Be2ZnSe3 (space group Cc, #9); r2SCAN shifted to the HSE06 gap; threshold energy for direct absorption of 1 per micrometer: 4.10 eV; theoretical absorption onset relative to the band gap: 0.57 eV; threshold energy for direct absorption of 10 per micrometer: 4.67 eV; direct contribution to the absorption coefficient at 589 nm: 0.00 per μm; ideal solar cell efficiency η (thickness L = 0.5 μm, direct absorption): 0.0 %
C8H16 (space group P21/c, #14); r2SCAN+rVV10 shifted to the HSE06 gap; threshold energy for direct absorption of 1 per micrometer: 7.91 eV; theoretical absorption onset relative to the band gap: 0.07 eV; threshold energy for direct absorption of 10 per micrometer: 8.20 eV; direct contribution to the absorption coefficient at 589 nm: 0.00 per μm; ideal solar cell efficiency η (thickness L = 0.5 μm, direct absorption): 0.0 %
AgCs3F5 (space group P4/mbm, #127); r2SCAN shifted to the HSE06 gap; threshold energy for direct absorption of 1 per micrometer: 4.24 eV; theoretical absorption onset relative to the band gap: 1.26 eV; threshold energy for direct absorption of 10 per micrometer: 4.97 eV; direct contribution to the absorption coefficient at 589 nm: 0.00 per μm; ideal solar cell efficiency η (thickness L = 0.5 μm, direct absorption): 0.2 %
SrY4Si3O13 (space group P63); r2SCAN shifted to the HSE06 gap; threshold energy for direct absorption of 1 per micrometer: 6.99 eV; theoretical absorption onset relative to the band gap: 0.49 eV; threshold energy for direct absorption of 10 per micrometer: 7.37 eV; direct contribution to the absorption coefficient at 589 nm: 0.00 per μm; ideal solar cell efficiency η (thickness L = 0.5 μm, direct absorption): 0.0 %
Pb4AtBr7 (space group P3m1, #156); r2SCAN+rVV10 shifted to the HSE06 gap; threshold energy for direct absorption of 1 per micrometer: 3.32 eV; theoretical absorption onset relative to the band gap: 0.61 eV; threshold energy for direct absorption of 10 per micrometer: 3.85 eV; direct contribution to the absorption coefficient at 589 nm: 0.00 per μm; ideal solar cell efficiency η (thickness L = 0.5 μm, direct absorption): 3.7 %
MnCe2O2S2 (space group C2/m, #12); r2SCAN shifted to the HSE06 gap; threshold energy for direct absorption of 1 per micrometer: 3.03 eV; theoretical absorption onset relative to the band gap: 0.33 eV; threshold energy for direct absorption of 10 per micrometer: 3.24 eV; direct contribution to the absorption coefficient at 589 nm: 0.00 per μm; ideal solar cell efficiency η (thickness L = 0.5 μm, direct absorption): 3.7 %
La2NCl3 (space group Ibam, #72); r2SCAN shifted to the HSE06 gap; threshold energy for direct absorption of 1 per micrometer: 4.66 eV; theoretical absorption onset relative to the band gap: 0.19 eV; threshold energy for direct absorption of 10 per micrometer: 4.89 eV; direct contribution to the absorption coefficient at 589 nm: 0.00 per μm; ideal solar cell efficiency η (thickness L = 0.5 μm, direct absorption): 0.0 %
CoSbAsO6 (space group P-31c, #163); r2SCAN+U shifted to the HSE06 gap; threshold energy for direct absorption of 1 per micrometer: 4.08 eV; theoretical absorption onset relative to the band gap: 0.53 eV; threshold energy for direct absorption of 10 per micrometer: 5.00 eV; direct contribution to the absorption coefficient at 589 nm: 0.00 per μm; ideal solar cell efficiency η (thickness L = 0.5 μm, direct absorption): 0.0 %
PoO(SeO3) (space group Ima2); r2SCAN shifted to the HSE06 gap; threshold energy for direct absorption of 1 per micrometer: 4.39 eV; theoretical absorption onset relative to the band gap: 0.14 eV; threshold energy for direct absorption of 10 per micrometer: 4.47 eV; direct contribution to the absorption coefficient at 589 nm: 0.00 per μm; ideal solar cell efficiency η (thickness L = 0.5 μm, direct absorption): 0.0 %
Sr2CaI6 (space group C2/m); r2SCAN+rVV10 shifted to the HSE06 gap; threshold energy for direct absorption of 1 per micrometer: 5.24 eV; theoretical absorption onset relative to the band gap: 0.69 eV; threshold energy for direct absorption of 10 per micrometer: 5.44 eV; direct contribution to the absorption coefficient at 589 nm: 0.00 per μm; ideal solar cell efficiency η (thickness L = 0.5 μm, direct absorption): 0.0 %
IrNa2H5 (space group Pnma, #62); r2SCAN shifted to the HSE06 gap; threshold energy for direct absorption of 1 per micrometer: 4.22 eV; theoretical absorption onset relative to the band gap: 0.13 eV; threshold energy for direct absorption of 10 per micrometer: 4.40 eV; direct contribution to the absorption coefficient at 589 nm: 0.00 per μm; ideal solar cell efficiency η (thickness L = 0.5 μm, direct absorption): 0.0 %
CrOF (space group P21/m, #11); r2SCAN+U shifted to the HSE06 gap; threshold energy for direct absorption of 1 per micrometer: 3.60 eV; theoretical absorption onset relative to the band gap: 0.12 eV; threshold energy for direct absorption of 10 per micrometer: 4.28 eV; direct contribution to the absorption coefficient at 589 nm: 0.00 per μm; ideal solar cell efficiency η (thickness L = 0.5 μm, direct absorption): 0.9 %
NaHfO5As (space group C2/c, #15); r2SCAN shifted to the HSE06 gap; threshold energy for direct absorption of 1 per micrometer: 5.36 eV; theoretical absorption onset relative to the band gap: 0.35 eV; threshold energy for direct absorption of 10 per micrometer: 6.54 eV; direct contribution to the absorption coefficient at 589 nm: 0.00 per μm; ideal solar cell efficiency η (thickness L = 0.5 μm, direct absorption): 0.0 %
Ti12Bi13La3O48 (space group P1, #1); r2SCAN shifted to the HSE06 gap; threshold energy for direct absorption of 1 per micrometer: 4.19 eV; theoretical absorption onset relative to the band gap: 0.43 eV; threshold energy for direct absorption of 10 per micrometer: 4.62 eV; direct contribution to the absorption coefficient at 589 nm: 0.00 per μm; ideal solar cell efficiency η (thickness L = 0.5 μm, direct absorption): 0.0 %
C6H2N3O7Tl (space group P21/c, #14); r2SCAN+rVV10 shifted to the HSE06 gap; threshold energy for direct absorption of 1 per micrometer: 2.84 eV; theoretical absorption onset relative to the band gap: 0.06 eV; threshold energy for direct absorption of 10 per micrometer: 2.90 eV; direct contribution to the absorption coefficient at 589 nm: 0.00 per μm; ideal solar cell efficiency η (thickness L = 0.5 μm, direct absorption): 6.4 %
Li3LuBr6 (space group C2); r2SCAN+rVV10 shifted to the HSE06 gap; threshold energy for direct absorption of 1 per micrometer: 5.95 eV; theoretical absorption onset relative to the band gap: 0.25 eV; threshold energy for direct absorption of 10 per micrometer: 6.15 eV; direct contribution to the absorption coefficient at 589 nm: 0.00 per μm; ideal solar cell efficiency η (thickness L = 0.5 μm, direct absorption): 0.0 %